First-principles data

An O–S defect pair (O_N–S_N) in wurtzite AlN (charge +1, spin 1/2, about C1 symmetry, nucleus: Al with 4 N at 1.87 to 1.89 Å, 5.01 Å from the atom with the most spin) was studied in PBEsol on HSE06 geometries (remark: this charge is never the stable one), where its quadrupole coupling constant CQ(²⁷Al) equals 1.47 MHz and its spin-up minus spin-down electron count in the atom's Voronoi cell equals 0.013 electrons.